{"formula": "Pb2SbTaO6", "sg": "Amm2", "xc": "LDA", "m_e* [m_0]": 0.55}
{"formula": "WMoTe4", "case": "two-dimensional crystal, under an in-plane biaxial strain of +2.4%", "xc": "PBE", "m_e* [m_0]": 0.38}
{"formula": "CdInAlO4", "sg": "R3m", "case": "+2% [11-20] uniaxial strain", "xc": "r2SCAN+D4", "remark": "doubtful: the differences between the cells may be largely numerical noise or rounding", "m_e* [m_0]": 0.26}
{"formula": "AgHgSbS3", "sg": "Cc", "xc": "r²SCAN", "m_e* [m_0]": 0.78}
{"formula": "zirconium germanate", "sg": "P-4m2", "xc": "PBE", "m_e* [m_0]": 0.26}
{"formula": "kyawthuite (bismuth antimonate)", "sg": "C2/c", "case": "applied [010]–[001] shear of +2.4%", "xc": "PBEsol+D3(BJ)", "m_e* [m_0]": 0.72}
{"formula": "cesium peroxide", "sg": "Immm", "case": "+3% strain along the [001] axis, no transverse cell relaxation", "xc": "PBEsol", "m_e* [m_0]": 0.59}
{"formula": "Cs4HfPbCl12", "sg": "R-3m", "xc": "PBE", "m_e* [m_0]": 1.08}
{"formula": "Ba3HfTi2O9", "sg": "Amm2", "xc": "LDA", "m_e* [m_0]": 0.79}
{"formula": "In3Al3PAs5", "sg": "P3m1", "xc": "PBE+D3", "m_e* [m_0]": 0.06}
{"formula": "Ga2AlB3N6", "sg": "Amm2", "xc": "optB88-vdW", "m_e* [m_0]": 0.53}
{"formula": "MgZnGe2O6", "sg": "R3", "xc": "PBE+D3(BJ)", "m_e* [m_0]": 0.26}
{"formula": "BaAg2SnS4", "sg": "I222", "case": "+1% biaxial strain parallel to (001)", "xc": "r²SCAN", "m_e* [m_0]": 0.31}
{"formula": "InAlSb2", "sg": "P-4m2", "case": "-0.5% [100] uniaxial strain", "xc": "mBJ", "remark": "doubtful", "m_e* [m_0]": 0.08}
{"formula": "SiGe5N8", "sg": "I-4", "case": "+1.5% biaxial strain parallel to (001)", "xc": "PBEsol", "m_e* [m_0]": 0.24}
{"formula": "β-NaS", "sg": "P63/mmc", "xc": "PBE+D3(BJ)", "m_e* [m_0]": 0.49}